Calculated properties

LAK ΔSCF on r2SCAN geometries predicts that a Zn atom (neighbours O at 1.88, 2.01, 2.02 and 2.06 Å; nearest metal Ga at 2.81 Å) in underdense amorphous InGaZnO4 of density 5.53 g/cm³ (quenched structure 4, no defects) (remark: not checked against measurements; a learned potential made the glass) has a core-level Zn 2p binding-energy shift (relative to its element's mean in the defect-free film) of 0.00 eV.